Computed values

ωB97M-V//ωB97X-D3(BJ) gives electron-impact cracking of RhBr2 gas to RhBr⁺ + Br + 2e⁻ (remark: not checked against measurements; includes a large, rough spin-orbit shift) a thermochemical threshold energy at 0 K of 11.16 eV. B2GP-PLYP-D3(BJ)//ωB97X-D3(BJ) gives the gas-phase ion-pair formation e⁻ + ZrCl2(NEt2) → ZrCl(NEt2)⁺ (rearranged) + Cl⁻ + e⁻ (remark: not checked against measurements) a thermochemical threshold energy at 0 K of 7.64 eV. ωB97M-V//ωB97X-D3(BJ) predicts that the gas-phase reaction e + NO → O⁺ + N + 2e (remark: not checked against measurements; unsure, as CCSD(T) disagrees) has a thermochemical threshold energy at 0 K of 20.35 eV. ωB97M-V//ωB97X-D3(BJ) gives the gas-phase dissociative ionization e⁻ + Si(NMe2)2 → Si(NMe2)⁺ + NMe2 + 2 e⁻ (remark: not checked against measurements) a thermochemical threshold energy at 0 K of 9.83 eV. PBE0-D3(BJ)//ωB97X-D3(BJ) predicts that the gas-phase ion-pair formation e⁻ + AlH(NMe2) → Al(NMe2)⁺ + H⁻ + e⁻ (remark: not checked against measurements) has a thermochemical threshold energy at 0 K of 8.92 eV. ωB97M-V//ωB97X-D3(BJ) gives the gas-phase ion-pair formation e⁻ + NiCpF → NiCp⁺ + F⁻ + e⁻ (remark: not checked against measurements) a thermochemical threshold energy at 0 K of 8.70 eV. ωB97M-V//ωB97X-D3(BJ) gives the electron-attachment-induced fragmentation of vapor-phase CHCl2Br into CCl2Br⁻ and neutral H (remark: not checked against measurements) a thermochemical threshold energy at 0 K of 1.85 eV. r2SCAN-D4//ωB97X-D3(BJ) gives electron-attachment-induced OH loss from gas-phase IrO(OH) giving IrO⁻ (remark: not checked against measurements) a thermochemical threshold energy at 0 K of 2.43 eV. CCSD(T)//ωB97X-D3(BJ) gives the gas-phase dissociative ionization e⁻ + MoO2Cl(OEt) → MoO2(OEt) + Cl⁺ + 2 e⁻ (remark: not checked against measurements; some of this molecule's thresholds have a large triples correction) a thermochemical threshold energy at 0 K of 17.18 eV. B2GP-PLYP-D3(BJ)//ωB97X-D3(BJ) gives the appearance of Br⁺ from gaseous TeBr2 under electron impact (co-products: TeBr + 2 e⁻) (remark: not checked against measurements) a thermochemical threshold energy at 0 K of 13.68 eV. ωB97M-V//ωB97X-D3(BJ) predicts that electron-impact cracking of IrO2Br gas to IrO2⁺ + Br + 2e⁻ (remark: not checked against measurements) has a thermochemical threshold energy at 0 K of 13.43 eV. r2SCAN-D4//ωB97X-D3(BJ) gives the electron-attachment-induced fragmentation of vapor-phase MnOBr into MnBr⁻ and neutral O (remark: not checked against measurements) a thermochemical threshold energy at 0 K of 3.08 eV. B2GP-PLYP-D3(BJ)//ωB97X-D3(BJ) predicts that the gas-phase dissociative ionization e⁻ + Hf(MeCp)2Me → Hf(MeCp)Me + MeCp⁺ + 2 e⁻ (remark: not checked against measurements; a ground state's spin is unsure) has a thermochemical threshold energy at 0 K of 12.80 eV. r2SCAN-D4//ωB97X-D3(BJ) predicts that the gas-phase dissociative electron attachment e⁻ + BCl2(Me-amd) → BCl(Me-amd) + Cl⁻ (Me-amd: N,N'-dimethylacetamidinato) (remark: not checked against measurements) has a thermochemical threshold energy at 0 K of 0.78 eV. r2SCAN-D4//ωB97X-D3(BJ) predicts that F⁻ production by DEA to gas-phase AlF3(C2H4) with AlF2(C2H4) as the neutral fragment (remark: not checked against measurements) has a thermochemical threshold energy at 0 K of 2.77 eV. ωB97M-V//ωB97X-D3(BJ) predicts that the gas-phase dissociative ionization e⁻ + CoCl2(NMe3) → CoCl(NMe3) + Cl⁺ + 2 e⁻ (remark: not checked against measurements) has a thermochemical threshold energy at 0 K of 16.76 eV. ωB97M-V//ωB97X-D3(BJ) gives the gas-phase ion-pair formation e⁻ + Mo(CNMe) → Mo⁺ + CNMe⁻ (as loosely held pieces) + e⁻ (CNMe: methyl isocyanide) (remark: not checked against measurements; a ground state's spin is unsure) a thermochemical threshold energy at 0 K of 7.62 eV. PBE0-D3(BJ)//ωB97X-D3(BJ) gives the gas-phase dissociative electron attachment e⁻ + Zr(NEt2)2 → Zr(NEt2)⁻ + NEt2 (remark: not checked against measurements; a ground state's spin is unsure) a thermochemical threshold energy at 0 K of 3.32 eV. ωB97M-V//ωB97X-D3(BJ) gives the gas-phase ion-pair formation e⁻ + SiMe2 → SiMe⁺ + CH3⁻ + e⁻ (remark: not checked against measurements) a thermochemical threshold energy at 0 K of 9.96 eV. B2GP-PLYP-D3(BJ)//ωB97X-D3(BJ) predicts that the gas-phase dissociative electron attachment e⁻ + Ta(NtBu)(NEt2)3 → Ta(NtBu)(NEt2)2 + NEt2⁻ (remark: not checked against measurements) has a thermochemical threshold energy at 0 K of 3.47 eV. PBE0-D3(BJ)//ωB97X-D3(BJ) predicts that the gas-phase dissociative electron attachment e⁻ + NiF(dmamp) → Ni(dmamp)⁻ + F (dmamp: 1-dimethylamino-2-methyl-2-propoxo) (remark: not checked against measurements; a ground state's spin is unsure) has a thermochemical threshold energy at 0 K of 4.90 eV. ωB97M-V//ωB97X-D3(BJ) predicts that the gas-phase dissociative ionization e⁻ + n-C3F7 → C3F6⁺ + F + 2 e⁻ (parent molecule: heptafluoropropyl radical) (remark: not checked against measurements) has a thermochemical threshold energy at 0 K of 12.81 eV. ωB97M-V//ωB97X-D3(BJ) predicts that the electron-attachment-induced fragmentation of vapor-phase IrI2 into IrI⁻ and neutral I (remark: not checked against measurements; includes a large, rough spin-orbit shift; a ground state's spin is unsure) has a thermochemical threshold energy at 0 K of 0.73 eV. PBE0-D3(BJ)//ωB97X-D3(BJ) predicts that the gas-phase dissociative electron attachment e⁻ + HfEt(NMe2)3 → HfEt(NMe2)2⁻ + NMe2 (remark: not checked against measurements) has a thermochemical threshold energy at 0 K of 3.89 eV.